At the PBEsol ΔSCF on r2SCAN+rVV10 geometries level, a surface Mo atom (bonded to 10 Mo, and to Cl and Al of the adsorbate; 0.1 Å above the adsorbate-free surface's top heavy atom) beside intact adsorbed AlCl3 on clean (110) surface of molybdenum (coverage = 0.89/nm2) (remark: its lab check passed, but had no case like this; at best metastable, as a reacted form is lower) shows a Mo 3d5/2 core-electron binding energy (CEBE) from EF on a scale anchored to one measured line of 227.87 eV and a Mo 3d5/2 core-level shift with respect to the substrate line of -0.02 eV.